Calculated properties

the reaction Si3H8* → SiH3SiH2SiH2* + H* on Si-terminated ZrSi2(021) (axes c < a < b) by rev-vdW-DF2 (remark: not checked against measurements; a pose with a barely broken bond is lower) => surface reaction energy ΔE, each adsorbate in its own cell -1.41 eV
monoclinic HfO2, nearest-neighbor H_i–Sn_Hf pair, charge 0, spin 1/2, about C1 symmetry, nucleus: O with 3 Hf at 2.12 to 2.20 Å and 1 Sn at 2.24 Å, 2.24 Å from the atom with the most spin by HSE (remark: this charge is never the stable one) => principal component of A(¹⁷O) with the smallest absolute value -92.3 MHz, ¹⁷O HFC principal value Aii (second largest in magnitude) -92.8 MHz, principal component of A(¹⁷O) with the largest absolute value -132 MHz, core-polarization contribution to the ¹⁷O isotropic hyperfine coupling constant 9.43 MHz